Simulation summary

compound & system & experimental value & theory & calculated E_gap [eV] \\
\hline
B31 NiSi & +2.25% shear, axes [010] and [100] & unstrained NiSi (Pnma): band gap 0 eV (metallic, no gap) & DFT-LDA & 0.0 \\